Calculations on a neutral Pt vacancy in VPt2Pd6 in Fmmm (27-atom cell) with r2SCAN yield a mean outward relaxation of the nearest neighbours around the defect of -0.051 angstrom and a maximum atomic displacement in the host lattice of 0.188 angstrom.
With r2SCAN, we obtain for a neutral Al vacancy in YPd3Al2 in P63/mmc (36-atom cell) a mean outward relaxation of the nearest neighbours around the defect of -0.030 angstrom and a maximum atomic displacement in the host lattice of 0.222 angstrom.
Calculations on a neutral W vacancy (site 1 of 3) in W7Mo5 in Cmmm (24-atom cell) with r2SCAN yield a mean outward relaxation of the nearest neighbours around the defect of -0.023 angstrom and a maximum atomic displacement in the host lattice of 0.038 angstrom.
With r2SCAN, we obtain for a neutral In-on-Al antisite (site 4 of 5) in InAl5P2As4 in P1 (24-atom cell) a mean outward relaxation of the nearest neighbours around the defect of 0.126 angstrom and a maximum atomic displacement in the host lattice of 0.145 angstrom.